Simulation summary

AlGa2N3 (#8), neutral missing nitrogen atom (VN) (site 3 of 6), 36-site supercell by PBE (remark: doubtful: the moment doesn't fit the electron count, so bands are partly filled on this k-mesh) → cell spin magnetic moment 0.548 μ_B, largest on-site spin moment 0.017 μ_B